First-principles data

r²SCAN with spin–orbit coupling run on Cs2GeF4 [#11] finished: valence-band spin splitting = 0.00 meV, valence-band linear Rashba/Dresselhaus spin-splitting coefficient = 0.00 eV Å, magnitude of the conduction-band spin splitting = 0.00 meV, conduction-band spin-splitting coefficient α = 0.00 eV Å
r²SCAN with spin–orbit coupling run on Tl2Ti2O5 [#12] finished: valence-band spin splitting = 0.00 meV, valence-band linear Rashba/Dresselhaus spin-splitting coefficient = 0.00 eV Å, magnitude of the conduction-band spin splitting = 0.00 meV, conduction-band spin-splitting coefficient α = 0.00 eV Å
r²SCAN with spin–orbit coupling run on K4SnSiS6 [P1] finished: valence-band spin splitting = 14 meV, magnitude of the conduction-band spin splitting = 0.00 meV
r²SCAN with spin–orbit coupling run on SrGa2O4 [I-42d] finished: valence-band spin splitting = 0.00 meV, magnitude of the conduction-band spin splitting = 0.00 meV
r²SCAN with spin–orbit coupling run on BaTeCl6 [#12] finished: valence-band spin splitting = 0.00 meV, valence-band linear Rashba/Dresselhaus spin-splitting coefficient = 0.00 eV Å, magnitude of the conduction-band spin splitting = 0.00 meV, conduction-band spin-splitting coefficient α = 0.00 eV Å
r²SCAN with spin–orbit coupling run on C14H15N3O4S [#2] finished: valence-band spin splitting = 0.00 meV, valence-band linear Rashba/Dresselhaus spin-splitting coefficient = 0.00 eV Å, magnitude of the conduction-band spin splitting = 0.00 meV, conduction-band spin-splitting coefficient α = 0.00 eV Å
r²SCAN with spin–orbit coupling run on Lu(IO3)3 [#14] finished: valence-band spin splitting = 0.00 meV, valence-band linear Rashba/Dresselhaus spin-splitting coefficient = 0.00 eV Å, magnitude of the conduction-band spin splitting = 0.00 meV, conduction-band spin-splitting coefficient α = 0.00 eV Å
r²SCAN with spin–orbit coupling run on tychite (Na6Mg2(CO3)4(SO4)) finished: valence-band spin splitting = 0.00 meV, valence-band linear Rashba/Dresselhaus spin-splitting coefficient = 0.00 eV Å, magnitude of the conduction-band spin splitting = 0.00 meV, conduction-band spin-splitting coefficient α = 0.00 eV Å
r²SCAN with spin–orbit coupling run on RbNa3Ag2As2 [#6] finished: valence-band spin splitting = 0.00 meV, valence-band linear Rashba/Dresselhaus spin-splitting coefficient = 0.16 eV Å, magnitude of the conduction-band spin splitting = 0.00 meV, conduction-band spin-splitting coefficient α = 0.21 eV Å
r²SCAN with spin–orbit coupling run on Cs3Rb2NpS6 [#12] finished: valence-band spin splitting = 0.00 meV, valence-band linear Rashba/Dresselhaus spin-splitting coefficient = 0.00 eV Å, magnitude of the conduction-band spin splitting = 0.00 meV, conduction-band spin-splitting coefficient α = 0.00 eV Å
r²SCAN with spin–orbit coupling run on GaOF [#59] finished: valence-band spin splitting = 0.00 meV, valence-band linear Rashba/Dresselhaus spin-splitting coefficient = 0.00 eV Å, magnitude of the conduction-band spin splitting = 0.00 meV, conduction-band spin-splitting coefficient α = 0.00 eV Å
r²SCAN with spin–orbit coupling run on Ag2SnTe2 [C2/c] finished: valence-band spin splitting = 0.00 meV, valence-band linear Rashba/Dresselhaus spin-splitting coefficient = 0.00 eV Å, magnitude of the conduction-band spin splitting = 0.00 meV, conduction-band spin-splitting coefficient α = 0.00 eV Å
r²SCAN with spin–orbit coupling run on Ca3BiAs [#59] finished: valence-band spin splitting = 0.00 meV, valence-band linear Rashba/Dresselhaus spin-splitting coefficient = 0.00 eV Å, magnitude of the conduction-band spin splitting = 0.00 meV, conduction-band spin-splitting coefficient α = 0.00 eV Å
r²SCAN with spin–orbit coupling run on CaSc2Te4 [#10] finished: valence-band spin splitting = 0.00 meV, valence-band linear Rashba/Dresselhaus spin-splitting coefficient = 0.00 eV Å, magnitude of the conduction-band spin splitting = 0.00 meV, conduction-band spin-splitting coefficient α = 0.00 eV Å
r²SCAN with spin–orbit coupling run on BaHI2 [C2/m] finished: valence-band spin splitting = 0.00 meV, valence-band linear Rashba/Dresselhaus spin-splitting coefficient = 0.00 eV Å, magnitude of the conduction-band spin splitting = 0.00 meV, conduction-band spin-splitting coefficient α = 0.00 eV Å
r²SCAN with spin–orbit coupling run on RbTlHgBr4 [#11] finished: valence-band spin splitting = 0.00 meV, valence-band linear Rashba/Dresselhaus spin-splitting coefficient = 0.00 eV Å, magnitude of the conduction-band spin splitting = 0.00 meV, conduction-band spin-splitting coefficient α = 0.00 eV Å
r²SCAN with spin–orbit coupling run on C15H14BrN3O4 [#4] finished: valence-band spin splitting = 6 meV, magnitude of the conduction-band spin splitting = 0.00 meV
r²SCAN with spin–orbit coupling run on KTlSiS3 [#12] finished: valence-band spin splitting = 0.00 meV, valence-band linear Rashba/Dresselhaus spin-splitting coefficient = 0.00 eV Å, magnitude of the conduction-band spin splitting = 0.00 meV, conduction-band spin-splitting coefficient α = 0.00 eV Å
r²SCAN with spin–orbit coupling run on CsLaFeZr6Cl18 [#163] finished: valence-band spin splitting = 0.00 meV, valence-band linear Rashba/Dresselhaus spin-splitting coefficient = 0.00 eV Å, magnitude of the conduction-band spin splitting = 0.00 meV, conduction-band spin-splitting coefficient α = 0.00 eV Å
r²SCAN with spin–orbit coupling run on KBa4Bi3O [#140] finished: valence-band spin splitting = 0.00 meV, valence-band linear Rashba/Dresselhaus spin-splitting coefficient = 0.00 eV Å, magnitude of the conduction-band spin splitting = 0.00 meV, conduction-band spin-splitting coefficient α = 0.00 eV Å
r²SCAN with spin–orbit coupling run on KZn2(BO3)Cl2 [R32] finished: valence-band spin splitting = 0.00 meV, magnitude of the conduction-band spin splitting = 0.00 meV
r²SCAN with spin–orbit coupling run on LiTaO2F2 [#14] finished: valence-band spin splitting = 0.00 meV, valence-band linear Rashba/Dresselhaus spin-splitting coefficient = 0.00 eV Å, magnitude of the conduction-band spin splitting = 0.00 meV, conduction-band spin-splitting coefficient α = 0.00 eV Å
r²SCAN with spin–orbit coupling run on olivine LiMgAsO4 finished: valence-band spin splitting = 0.00 meV, valence-band linear Rashba/Dresselhaus spin-splitting coefficient = 0.00 eV Å, magnitude of the conduction-band spin splitting = 0.00 meV, conduction-band spin-splitting coefficient α = 0.00 eV Å
r²SCAN with spin–orbit coupling run on Rb2SiOS2 [#12] finished: valence-band spin splitting = 0.00 meV, valence-band linear Rashba/Dresselhaus spin-splitting coefficient = 0.00 eV Å, magnitude of the conduction-band spin splitting = 0.00 meV, conduction-band spin-splitting coefficient α = 0.00 eV Å
r²SCAN with spin–orbit coupling run on BaSe2S [Cc] finished: valence-band spin splitting = 8 meV, valence-band linear Rashba/Dresselhaus spin-splitting coefficient = 0.13 eV Å, magnitude of the conduction-band spin splitting = 0.00 meV, conduction-band spin-splitting coefficient α = 0.06 eV Å
r²SCAN with spin–orbit coupling run on K3AuBr2 [#139] finished: valence-band spin splitting = 0.00 meV, valence-band linear Rashba/Dresselhaus spin-splitting coefficient = 0.00 eV Å, magnitude of the conduction-band spin splitting = 0.00 meV, conduction-band spin-splitting coefficient α = 0.00 eV Å
r²SCAN with spin–orbit coupling run on LuP5O14 [#15] finished: valence-band spin splitting = 0.00 meV, valence-band linear Rashba/Dresselhaus spin-splitting coefficient = 0.00 eV Å, magnitude of the conduction-band spin splitting = 0.00 meV, conduction-band spin-splitting coefficient α = 0.00 eV Å
r²SCAN with spin–orbit coupling run on Sr2Fe(CN)2 [#72] finished: valence-band spin splitting = 0.00 meV, valence-band linear Rashba/Dresselhaus spin-splitting coefficient = 0.00 eV Å, magnitude of the conduction-band spin splitting = 0.00 meV, conduction-band spin-splitting coefficient α = 0.00 eV Å
r²SCAN with spin–orbit coupling run on K2H2Po [#15] finished: valence-band spin splitting = 0.00 meV, valence-band linear Rashba/Dresselhaus spin-splitting coefficient = 0.00 eV Å, magnitude of the conduction-band spin splitting = 0.00 meV, conduction-band spin-splitting coefficient α = 0.00 eV Å
r²SCAN with spin–orbit coupling run on BaMgH3F [#63] finished: valence-band spin splitting = 0.00 meV, valence-band linear Rashba/Dresselhaus spin-splitting coefficient = 0.00 eV Å, magnitude of the conduction-band spin splitting = 0.00 meV, conduction-band spin-splitting coefficient α = 0.00 eV Å
r²SCAN with spin–orbit coupling run on Ba3Lu2O6 [#139] finished: valence-band spin splitting = 0.00 meV, valence-band linear Rashba/Dresselhaus spin-splitting coefficient = 0.00 eV Å, magnitude of the conduction-band spin splitting = 0.00 meV, conduction-band spin-splitting coefficient α = 0.00 eV Å
r²SCAN with spin–orbit coupling run on Pd3(AsO4)2 [P-1] finished: valence-band spin splitting = 0.00 meV, valence-band linear Rashba/Dresselhaus spin-splitting coefficient = 0.00 eV Å, magnitude of the conduction-band spin splitting = 0.00 meV, conduction-band spin-splitting coefficient α = 0.00 eV Å